Computed values

GGA-PBEsol gives grain boundary diffusion of Ti along the Σ3(111)[1-10] symmetric tilt boundary of fcc Rh (remark: the same calculation in r2SCAN missed its lab check) a segregation energy from the Rh lattice interior, most stable bulk site as reference (negative = stable segregation) of -0.10 eV.
r²SCAN predicts that W diffusion along the coincidence interface of Rh(111) with Ta-terminated WC-type TaN(0001) (matched at 16:13 surface cells, rotated by 13.9°, TaN strained by 1.5% and 1.5%) (remark: this method missed its lab check; an idealized interface; metastable, as the host can rebuild around the defect) has a segregation energy from the Rh lattice interior, most stable bulk site as reference (negative = stable segregation) of 0.22 eV.